Calculated properties

compound	symmetry	method	result
Hf2CuGa	Amm2	HISS	calculated band gap 0.0 eV
BaY2O4	Fd-3m	DFT-PBEsol	formation energy -3.4 eV per atom